Simulation summary

| formula | case | theory | remark | result |
|---|---|---|---|---|
| reaction Ti(CH3)2Cp2* → Ti(CH3)Cp2* + CH3* on Si-terminated C54-TiSi2(111) precovered with 7.7 CH3 per nm² | supercell area of 1.82 nm² | harmonic transition-state theory on optB88-vdW//rev-vdW-DF2 | the same calculation in rev-vdW-DF2 missed its lab check on clean surfaces' barriers; the surface itself rearranges; may be too fast, as any rise to the separated fragments isn't counted | log10 of the forward rate coefficient in s⁻¹ at 200 °C -0.7; log10 of the forward rate coefficient in s⁻¹ at 300 °C 1.5; log10 of the forward rate coefficient in s⁻¹ at 400 °C 3.1; common logarithm of the reaction probability per surface collision from the gas phase at 300 °C, layer blocking not included -9.2 |
| aminated monoclinic HfO2(001), with 3.8 bridging NH2 and 3.8 bridging OH per nm² | F atom (in F5W; bonded to W; accepting an H bond from N, accepting an H bond from O; one of 4 alike) of reacted WF6 (split into F5H2NW (with NH2 from the slab, on Hf and O) and F (on Hf)), coverage 0.95 per nm² | PBEsol ΔSCF on r2SCAN+rVV10 geometries | not checked against measurements; the surface is metastable, as it has a lower form; other products may be lower | chemical shift ΔE_b of the fluorine 1s binding energy relative to fluorine bonded to tungsten in WF6 vapour -3.60 eV |